Computed values

Al4B4N4AsP3 (P-6m2) by r²SCAN+rVV10 (remark: doubtful: it includes the strain energy of another functional's geometry) => formation energy -0.5 eV per atom
(100)-oriented IrO2 surface (P4_2/mnm), 11.4 Å film by DFT-PBEsol => density of states within about 0.2 eV of the Fermi level 0.808 states/eV per atom
romarchite (SnO), 2D sheet, 4 layers by PBE+D3(BJ) => electron affinity 3.9 eV [measured: SnO (P4/nmm): electron affinity = 3.8 eV (printed film about 4 nm thick, UPS)]
Fe2TeSO8F2 (C2) by DFT-PBE (remark: not the ground state; doubtful) => hole mass (harmonic mean over directions) 1.260 m_e
Ge7Si3 (Cm), Ga-for-Si substitution (Ga_{Si}) (site 2 of 3), 1 in 9 by SCAN => calculated widest gap near the Fermi level 0.438 eV, calculated gap between filled and empty levels 0.000 eV
MoWTe3Se, 2D sheet by DFT (LDA) (remark: doubtful: it includes the strain energy of another functional's geometry) => energy of mixing from WMoSe4 and WMoTe4 as such sheets 13.30 meV/atom
(100)-oriented Ga2InAs3 surface (Imm2), 10.2 Å film by r²SCAN+D3(BJ)-ATM => surface energy 0.8 J/m²
(110)-oriented zinc-blende ZnTe surface, 19.3 Å film by DFT-PBEsol => surface energy 0.3 J/m² [measured: surface energy = 0.56 J/m² ((110) face, fracture energy, fracture experiments)]
ThSbTe (P4/nmm), neutral Th vacancy, 24-atom cell, from the pure elements by DFT-PBEsol => formation energy 1.9 eV
Mo4W2TaTi (R-3m), Mn-for-Ti substitution (Mn_{Ti}), 1 in 4 by PET-OMat-S (machine-learned potential) => substitution energy 1.0 eV
CdI2-type SnSe2, 2D sheet, 2 layers by HSEsol => electron affinity 5.3 eV [measured: SnSe2 (P-3m1): electron affinity = 5.18 eV (n-type)]
(11-20)-oriented AlAuTe2 surface (R3m), 6.7 Å film by vdW-DF-cx => density of states within about 0.2 eV of the Fermi level 0.288 states/eV per atom
α-Al2O3, H-for-O substitution (H_{O}), 1 in 24 by DFT-PBE => substitution energy 8.0 eV
PbSi3C3Sn, neutral C vacancy (site 1 of 3) in a sheet, 32-atom cell by DFT-PBE (remark: doubtful) => work function 3.8 eV
(110)-oriented NbP surface (I4_1md), 3.5 Å film by DFT-PBE => work function 4.4 eV
MgZnO2 (C2/m), (010) surface, 6.0 Å film by RPBE => ionization potential 4.4 eV